DFT results

We ran r2SCAN on the (100) face of MgPd$_{6}$Sb (space group P4/mmm) and found that its specific surface energy is 1.3 J/m^2. We ran HSEsol on ScZn$_{8}$Si$_{7}$Sb$_{16}$ (space group I$\bar{4}$) and found that its V/N is 27 Å³/atom. We ran r2SCAN on Gd$_{3}$AuO$_{6}$ (space group P$\bar{1}$) (remark: the magnetic order is undecided) and found that its largest atom-resolved magnetic moment is 6.86 μB, its net magnetization is 0.58 T and its energy by which FM order is favored over the best competing order is -3 meV per magnetic atom. When Sr$_{7}$Au$_{5}$ (space group C2/m) is calculated with r2SCAN, the V/N is 35 Å³/atom. We ran G0W0 with spin-orbit coupling on Ag$_{2}$ZnGeSeS$_{3}$ (space group Cm) and found that its calculated electronic band gap is 1.6 eV. When spinel MnSc$_{2}$Se$_{4}$ is calculated with r2SCAN, the energy cost of the most favourable interchange of two atoms of different species is 1.06 eV. When strontium titanium trioxide (space group R$\bar{3}$) is calculated with r2SCAN, the net magnetization is 0.0 μ_B/atom. We ran r2SCAN on PrAg2Al3 (space group #191) and found that its modulus of elasticity in shear is 57 GPa and its Young's modulus is 142 GPa.